Task: estimate the LDA result for CsHgInI6 [P312].
Answer: mean high-frequency relative permittivity 4.262, orientationally averaged refractive index in the long-wavelength limit 2.064 and lowest optical phonon frequency at Γ (imaginary shown as negative) 17.28 cm-1

Task: estimate the HSE06 result for LaHfNbO6 [P-31c] ((0001) in-plane biaxial strain of +1%, no out-of-plane cell relaxation).
Answer: theoretical smallest valence-to-conduction band gap at the same k-point 5.346 eV